Calculations on MgZr₅Zn₃ (space group P6₃/mcm, No. 193) with r2SCAN yield an avg. Bader vol. (Mg) of 7.4 Å3, an avg. Bader vol. (Zr) of 18.7 Å3 and an avg. Bader vol. (Zn) of 25.5 Å3.
Calculations on NpI₃Cl (space group Cmcm, No. 63) with r2SCAN+rVV10 yield an avg. Bader vol. (Np) of 20.8 Å3, an avg. Bader vol. (I) of 49.5 Å3 and an avg. Bader vol. (Cl) of 34.3 Å3.